We ran PBEsol ΔSCF on r²SCAN+rVV10 geometries on a surface Co atom (bonded to H and 9 Co, and to N of the adsorbate; 0.2 Å above the adsorbate-free surface's top heavy atom) beside the adsorbed product of the step NH3 → NH2* + H* (NH3 dissociates at a bond to H) on clean Co(0001) surface (surface coverage 1.19 nm⁻²) (remark: the product may have lower forms; about the mean of a spin-split line) and found that its core-level Co 2p3/2 binding-energy shift (relative to the substrate's own line) is -0.09 eV.